First-principles data

HISS run on In3GaAsSb3 (R3m) finished: volume = 31.2 Å³/atom
OFR2 run on BaCuO2 (P4/mmm) finished: energy of formation = -1.74 eV/atom